Computed values

trigonal SrBeSbH in P3m1, trigonal (-3% uniaxial strain parallel to [0001]) was studied in LDA, where its lowest optical phonon at the zone centre (negative if imaginary) equals 138.0 cm⁻¹.